reaction Si2H6* → 2 SiH3* on Si-terminated tetragonal MoSi2(112) precovered with 12.1 O per nm², simulation cell of 1.24 nm² in the surface plane
functional: harmonic transition-state theory on rev-vdW-DF2
remark: this method missed its lab check on clean surfaces' barriers; the surface itself rearranges; the layer has a lower arrangement that the search missed; the layer rearranges into a lower form than its reference; may include a further rebuilding of the surface; only an estimate, as no saddle converged
log10 of the forward rate coefficient in s⁻¹ at 200 °C: -10.3
log10 of the forward rate coefficient in s⁻¹ at 300 °C: -6.5
log10 of the forward rate coefficient in s⁻¹ at 400 °C: -3.8
300 °C reverse rate constant per site at unit coverages, log10(k/s⁻¹): -3.0

amorphous SiO2 with 4.1 OH/nm², reaction O-H* + Hf(OiPr)4 → O-Hf(OiPr)3* + iPrOH (Hf(OiPr)4 = tetraisopropoxohafnium) at a full inhibitor layer of (dimethylamino)trimethylsilane (bound by SiMe3(NMe2) + H* → SiC3H9* + C2H7N; 2.8 per nm²), at a gas pressure of 10 Pa, in a 1.45 nm² simulation cell
functional: transition-state theory on HSE06-D3(BJ)//r2SCAN+rVV10
remark: not checked against measurements; one patch of a glass that a learned potential made; the slab has a lower form; with estimated vibrations
Arrhenius activation energy of the surface reaction starting from the adsorbed state at 250 °C: 1.37 eV
log10 of the forward rate constant from the adsorbed state (s⁻¹) at 250 °C: -3.6
common logarithm of the rate coefficient for the reverse process (per second) at 250 °C: 10.2
log10 γ (γ = reaction probability per collision) at 250 °C: -15.8

monocation [Mn(O2)(H2O)4]⁺ in water solution, distorted octahedral, quintet, ligand bound by 2 O; ligand, in any protonation state: peroxide
functional: B3LYP-D4/C-PCM with no outer waters
remark: spin-contaminated
highest harmonic vibrational frequency: 3828 cm^-1

Cl_O defect in a-In-Ga-Zn-O with a cation ratio of In:Ga:Zn = 2:1:2, averaged across sites, E_F at the CBM, relative to half the Cl2 and half the O2 energies
functional: r2SCAN
remark: a learned potential made the glass; not checked against measurements
E_f (q = +1): 1.70 eV

Nb (Im-3m), in shear on (123) along [-1-11], other stresses relaxed
functional: RPBE
remark: not checked against measurements
engineering shear strain γ at the ideal shear strength: 21 %

AlHCl2/Ir(111) adsorption system
functional: rev-vdW-DF2
remark: a bond is so stretched that an adsorbate may be little more than its pieces
shortest interfacial Al–Ir bond, adsorbate Al to surface Ir: 2.45 Å
shortest interfacial Cl–Ir bond, adsorbate Cl to surface Ir: 2.50 Å
shortest interfacial H–Ir bond, adsorbate H to surface Ir: 1.63 Å
maximum Al-Cl bond length within the adsorbate: 2.25 Å

bixbyite diindium trioxide, Si substituting for In (Si_In), charge +1, S6 symmetry, local vibrational mode: the 3rd highest of 3 found about its light atoms, mostly of atoms other than the defect's Si, 2-fold degenerate, in a phonon gap
functional: RPBE at r2SCAN's lattice
remark: its lab check passed, but had no case like this; further local modes may be missing; may lie within the host's longitudinal optical band
harm. freq.: 270 cm^-1

gas-phase dissociative electron attachment e⁻ + ZnH(SMe) → Zn(SMe) + H⁻
functional: B2GP-PLYP-D3(BJ)//ωB97X-D3(BJ)
remark: not checked against measurements
thermochemical threshold at 0 K: 2.70 eV

WSi2 (tungsten silicide) (I4/mmm), Ni impurity, chemical potentials bounded by the elemental phases or spontaneous vacancy formation, competing compounds not considered
functional: PBEsol on r2SCAN geometries
remark: not checked against measurements; may not be converged with the cell's size; this route is in doubt
equilibrium interstitial diffusion activation energy Q in the W-rich limit, measured from its lowest-energy site: 5.10 eV
equilibrium interstitial diffusion activation energy Q in the Si-rich limit, measured from its lowest-energy site: 5.25 eV

pristine Ru(0001) slab, band of the antisymmetric N-H stretch of NH2 bonded to N and Ru (one mode per cell) at the reacting site after the step N2H4 → NHNH2* + H* (N2H4 dissociates at a bond to H), lateral cell size 1.0 nm²
functional: rev-vdW-DF2
remark: such values missed their lab check in r2SCAN+rVV10; the product may have lower forms
harm. freq.: 3329 cm^-1

the reaction Ru(PF3)* → Ru* + PF3* on Al-terminated RuAl(100)
functional: r2SCAN+rVV10//rev-vdW-DF2
remark: the same calculation in rev-vdW-DF2 missed its lab check
reaction barrier measured from the adsorbed reactant: 1.69 eV

CH3CNHCH3/δ-Ni2Si(100) (Ni-terminated, axes b < a < c)
functional: rev-vdW-DF2
shortest interfacial C–Ni bond, adsorbate C to surface Ni: 1.87 Å
C-C bond length of the adsorbed species: 1.50 Å
maximum C-N bond length within the adsorbate: 1.45 Å

β-gallium sesquioxide, P substituting for O (P_O), charge +2, spin 1/2, on the O site with 3 Ga at a mean 1.91 Å, about C1 symmetry, nucleus: O with 1 P at 1.64 Å and 2 Ga at 1.95 to 2.23 Å, 1.64 Å from the atom with the most spin
functional: DD-PBE0 on HSE06 geometries
remark: this charge is never the stable one
isotropic part of the ¹⁷O hyperfine tensor: -11.8 MHz
¹⁷O dipolar hyperfine coupling T (A∥ = a_iso + 2T): -16.1 MHz
¹⁷O NQCC: -5.87 MHz
Voronoi spin population of the atom: 0.089 electrons

NH2/NH-terminated amorphous Si3N4 (4.3 NH2/nm², 4.3 NH/nm²), reaction N-H* + MoCl5 → N-MoCl4* + HCl at a full inhibitor layer of trichloro(propyl)silane (bound by Si(nPr)Cl3 + H* → SiC3H7Cl2* + HCl; 2.6 per nm²), lateral cell area: 1.16 nm²
functional: HSE06-D3(BJ)//r2SCAN+rVV10
remark: not checked against measurements; from a constrained structure, not a true saddle; its edge-sharing tetrahedra may be unusually reactive; its electronic state is in doubt; one patch of a glass that a learned potential made; the slab has a lower form
reaction barrier from the adsorbed state: 1.60 eV

bare Cu2O(111), ordered monolayer of the phosphonic acid C12H11O3P (R-PO(OH)2 → RPO3H* + H*, R = biphenyl-4-yl, H* on a surface anion), 4.84 molecules per nm², 3 per cell
functional: r2SCAN+rVV10 on rev-vdW-DF2 geometries
remark: this kind of calculation missed its lab check; such changes were mostly too negative; a non-stoichiometric surface may be more stable; not every molecule is bonded to the surface; protons moved, so the layer isn't quite the equation's product; includes a rearrangement of the surface
surface-dipole contribution to the work function change on coating (vacuum-level step, no band bending): -1.51 eV

N_O defect in a-In-Ga-Zn-O with a cation ratio of In:Ga:Zn = 2:3:1, site: O, original bond lengths: O–Ga 1.95 and 2.12 Å, O–In 2.13 and 2.30 Å
functional: HSE06
remark: a learned potential made the glass; not checked against measurements, and a related check on crystals missed; one site in one model
energy of reaction of ½N2 with the oxygen vacancy of charge 0 to give a filled site of charge -1 (Fermi level at the bottom of the conduction band, negative if energetically favourable): -0.31 eV
energy of reaction of ½N2 with the oxygen vacancy of charge +2 to give a filled site of charge -1 (Fermi level at the bottom of the conduction band, negative if energetically favourable): -0.63 eV

PO* → O* + P* on the Si-terminated PtSi(011) surface (b < a < c setting)
functional: harmonic transition-state theory on optB88-vdW//rev-vdW-DF2
remark: the same calculation in rev-vdW-DF2 missed its lab check on barriers
log10 of the forward rate coefficient in s⁻¹ at 200 °C: 2.7
log10 of the forward rate coefficient in s⁻¹ at 300 °C: 4.6
log10 of the forward rate coefficient in s⁻¹ at 400 °C: 5.9

amorphous InGaZnO4 (a-InGaZnO4), Ga atom (bonded to 4 O and 1 H; to 4 O without the defect; 2.10 Å from the defect) at an O vacancy holding one H (charge -1; as H on metal; the missing O was bonded to 2 In and 1 Ga; nearest metals Ga at 2.1 Å, Ga at 2.3 Å, In at 2.6 Å, In at 2.8 Å and In at 3.5 Å)
functional: HSE06 on r2SCAN geometries
remark: such values missed their lab check; a learned potential made the glass; it may ionize in a larger cell; metals trap two of the electrons, and in HSE06 such forms are almost never as stable as charge +1
⁷¹Ga NMR quadrupolar coupling parameter C_Q: 36.1 MHz

gaseous BiI⁻, doublet, anion of: bismuth monoiodide
functional: r2SCAN-D4//ωB97X-D3(BJ)
remark: a ground state's spin is unsure
ΔE_el(doublet → quartet): -0.04 eV

amorphous In-Ga-Zn-O (In:Ga:Zn = 3:1:1), O atom (neighbours Ga at 1.89 Å (which has 5 O), In at 2.03 Å (4 O), In at 2.17 Å (5 O); 2.61 Å from the defect) at an O vacancy (charge +2; the missing O was bonded to 4 In; nearest metals In at 2.4 Å, Ga at 2.4 Å, In at 2.6 Å, In at 2.7 Å and In at 2.7 Å)
functional: HSE06 ΔSCF on r2SCAN geometries
remark: not checked against measurements; a learned potential made the glass; the structure isn't a minimum in HSE06; without the cell's charged background, about 0.2 eV higher per unit of positive charge
E_B(O 1s) − ⟨E_B(O 1s, defect-free film)⟩: 0.88 eV

loss of one H atom from adsorbed CH3C(C)CH2 to the surface, forming CH2C(C)CH2* and H*, on Al-terminated Al3Ta(110)
functional: harmonic transition-state theory on r2SCAN+rVV10//rev-vdW-DF2
remark: the same calculation in rev-vdW-DF2 missed its lab check on barriers
log10 of the forward rate coefficient in s⁻¹ at 200 °C: -1.3
log10 of the forward rate coefficient in s⁻¹ at 300 °C: 1.2
log10 of the forward rate coefficient in s⁻¹ at 400 °C: 3.0
300 °C reverse rate constant per site at unit coverages, log10(k/s⁻¹): 5.1

gaseous GaMeBr⁺, singlet, cation of: bromo(methyl)gallium
functional: ωB97X-D3(BJ)
distance between the gallium and carbon atoms: 1.909 Å
distance between the gallium and bromine atoms: 2.166 Å
angle between the Ga–Br and Ga–C bonds: 180 deg

Si (elemental silicon), substitutional Te atom (Te_Si), q = +2, no scattering by free electrons or holes
functional: HSE06 (partly with r2SCAN force constants) + T-matrix and Boltzmann transport
remark: the same calculation in r2SCAN missed its lab check on dopants that give free carriers
lattice thermal conductivity κ_L (300 K, 1e17 defects/cm³): 173 W/mK
κ_ph (T = 300 K, n_def = 1 × 10¹⁸ cm⁻³): 166 W/mK
k_L (300 K, defect conc. 1e19 cm⁻³): 136 W/mK
κ_L at room temperature with 1 × 10²⁰ defects/cm³: 72.6 W/mK

gas-phase reaction RuBr → Ru + Br
functional: CCSD(T)//PBE0-D3(BJ)
remark: not checked against measurements; spin-orbit coupling is treated only roughly; the program warned about an electronic state
bond-breaking enthalpy at 298 K: 294.4 kJ/mol